DFT (PBEsol) gives InCsAs (C2/m) a mean bond length between the Cs site and its 3 nearest neighbours of 3.469 Å.